DFT results

BiTa₇O₁₉(101̄1) slab [P6̄c2, hexagonal]
functional: r²SCAN
surface energy γ: 1.2 J/m²

MgCd₂TeSe₂(110) slab [Cmc2₁, orthorhombic]
functional: r²SCAN+rVV10
surface energy γ: 0.4 J/m²

FePt₈(110) slab [I4/mmm, tetragonal]
functional: r²SCAN
surface energy γ: 2.0 J/m²

Ti₃Mn₂Rh(101̄2) slab [P3̄m1, trigonal]
functional: r²SCAN
surface energy γ: 2.1 J/m²

SrMg₂Pd(130) slab [Cmcm, orthorhombic]
functional: r²SCAN
surface energy γ: 0.7 J/m²

Sc3SnN [Pm-3m], (310) surface
functional: r²SCAN
surface energy γ: 1.4 J/m²

CaLa8Sc7O24 [P-1], (1-10) surface
functional: PBEsol
surface energy γ: 1.1 J/m²

TiSnO₄(100) slab [I4₁md, tetragonal]
functional: r²SCAN
surface energy γ: 0.8 J/m²

Nd2Sn2O7 [Fd-3m], (111) surface
functional: r²SCAN
remark: may be polar
surface energy γ: 1.6 J/m²

ZrRu₂(213̄0) slab [P6₃/mmc, hexagonal]
functional: r²SCAN
surface energy γ: 2.5 J/m²

Hf₃Zr₂Al₂Si₂(100) slab [P2₁/c, monoclinic]
functional: r²SCAN
surface energy γ: 1.8 J/m²

BiScS₂(113̄) slab [P2₁/m, monoclinic]
functional: r²SCAN+rVV10
surface energy γ: 0.6 J/m²

Be₂PbSiP₄(101) slab [I4̄, tetragonal]
functional: r²SCAN
remark: may be polar
surface energy γ: 0.9 J/m²

SnGe [F-43m], (211) surface
functional: r²SCAN+rVV10
surface energy γ: 1.0 J/m²

MgRuGe(100) slab [Pnma, orthorhombic]
functional: r²SCAN+rVV10
surface energy γ: 1.6 J/m²

Nb₆RhAu(221) slab [Pm3̄, cubic]
functional: r²SCAN
surface energy γ: 2.5 J/m²

Sc₁₈Mo₂PoO₃₆(0001) slab [P3̄, trigonal]
functional: r²SCAN
surface energy γ: 0.9 J/m²

PbSnTe2 [P4/mmm], (100) surface
functional: r²SCAN
surface energy γ: 0.3 J/m²

Ca₂Pd₆Sb(110) slab [Fm3̄m, cubic]
functional: r²SCAN
surface energy γ: 1.1 J/m²

Zr₃SnN₂(202̄3) slab [P6₃/mmc, hexagonal]
functional: r²SCAN
surface energy γ: 1.6 J/m²

Mg4Al3Cr4SbS16 [P2/m], (011) surface
functional: r²SCAN
surface energy γ: 0.9 J/m²

KSbTeO₆(101) slab [Imma, orthorhombic]
functional: r²SCAN
surface energy γ: 1.1 J/m²

MgHgSi₂As₄(110) slab [I4̄, tetragonal]
functional: r²SCAN
surface energy γ: 0.6 J/m²

L12 MnNi3 [Pm-3m], (111) surface
functional: r²SCAN
surface energy γ: 2.2 J/m²

AgC₃O₅N₅(010) slab [P2₁/c, monoclinic]
functional: r²SCAN
remark: perhaps lowered by a distortion
surface energy γ: 0.1 J/m²

PtGa₃(NO₂)₄(NO₃)₁₆(111̄) slab [C2, monoclinic]
functional: r²SCAN+rVV10
remark: perhaps lowered by a distortion
surface energy γ: 0.2 J/m²

Nb₂Ni₇(110) slab [C2/m, monoclinic], no spin
functional: r²SCAN
surface energy γ: 2.6 J/m²

Co₂Al₃(110) slab [I4/mmm, tetragonal]
functional: r²SCAN
surface energy γ: 1.8 J/m²

Fe₃Al₂Ge(0001) slab [P3̄m1, trigonal], no spin
functional: r²SCAN+rVV10
surface energy γ: 2.8 J/m²

Mg₃ZnS₄(210) slab [P4̄3m, cubic]
functional: r²SCAN+rVV10
surface energy γ: 1.0 J/m²

Sr₁₀O(PO₄)₆(101̄1) slab [P6̄, hexagonal]
functional: r²SCAN
surface energy γ: 0.8 J/m²

Sc₂InN(202̄3) slab [P6₃/mmc, hexagonal]
functional: PBEsol
surface energy γ: 1.5 J/m²